First-principles data

Formula & Space group & System & Theory & E_ads(O) from r2SCAN [eV] \\
\hline
Ni3RhPt2(001) surface & C2/m & slab: large & r²SCAN & 0.94 \\